First-principles data

## FH4Na5 (C2/m, monoclinic)
HSE06 results
remark: doubtful: it includes the strain energy of another functional's geometry
formation energy from the elements: -0.74 eV atom⁻¹

## InNbO2 (R-3m, rhombohedral), lattice fixed to that of VInO2
r²SCAN results
lowest zone-center optical phonon frequency (negative if imaginary): -28.16 cm-1

## Heusler ScPd2In (Fm-3m), on the lattice of TiPd2In
PBEsol results
lowest zone-center optical phonon frequency (negative if imaginary): 117.9 cm-1

## Cu4ScSi4Y3 (C2/m, monoclinic)
PET-OMat-S (machine-learned potential) results
modulus of rigidity (Hill average): 61.46 GPa
polycrystalline Young's modulus (Hill): 151.3 GPa
maximum zone-centre vibrational frequency of the computational cell: 342.4 cm-1
Voigt-Reuss-Hill Poisson ratio ν_VRH: 0.231
speed of sound (longitudinal, polycrystalline): 5.792 km s⁻¹
aggregate shear-wave velocity V_S: 3.426 km s⁻¹

## C6NbSi3Ta2 (P3m1, trigonal)
r2SCAN-L results
average volume per atom: 12.3 Å^3/atom

## enargite-type Cu3PS4, (010)-plane biaxial strain: -0.5%
HSE06 results
computed bandgap: 2.29 eV

## In2O3 (C2/m)
r2SCAN+D3(BJ) results
direction-averaged optical dielectric constant: 4.852
long-wavelength index of refraction (isotropic average): 2.203
experiment: In2O3 (Ia-3): electronic permittivity 4.08 (single crystal); In2O3 (cubic, Ia-3): refractive index 2.093 (at 589 nm)

## Y2TeS (R3m)
PBEsol results
Fermi velocity averaged over the Fermi surface: 3.302 10⁵ m/s
modulus of rigidity (Hill average): 50.08 GPa
polycrystalline Young's modulus (Hill): 125.2 GPa
C11: 133.3 GPa
C12: 45.43 GPa
C13: 62.75 GPa

## As2Ga5N3 (R3m, rhombohedral), lattice fixed to that of Ga5N3P2
PBEsol results
remark: without LO-TO splitting
highest phonon wavenumber at q = 0 (without LO–TO splitting): 658 cm-1

## KAgSbCl6 (C2), on the lattice of KAgBiCl6
PBEsol results
remark: doubtful: the average over energy may be far from the value at the Fermi level itself, and can even change the other way
density of states within about 0.2 eV of the Fermi energy: 0.703 states/eV per atom

## MgS4V2 (C2/m, monoclinic)
PBEsol+DMFT results
max. long-lived d moment (PM state): 0.717 Bohr magnetons
max. instantaneous d moment: 1.930 Bohr magnetons
ratio of the quasiparticle effective mass to the band mass: 1.841

## C2HfV2 (Immm, orthorhombic)
HISS+SOC results
average volume per atom: 11.7 Å^3/atom